Compound  System  Method  Remark  O–O bond length [Å]  Harmonic frequency of the defect's highest localized mode with the host clamped [1/cm]  Mean Bader charge on those oxygen atoms [e]
interstitially incorporated O2 molecule in underdense amorphous InGaZnO4 (density 5.24 g cm⁻³)  charge 0, as a triplet O2 molecule, with O bonded to no metal, and O bonded to no metal  r2SCAN meta-GGA  a learned potential made the glass  1.207  1573  -0.03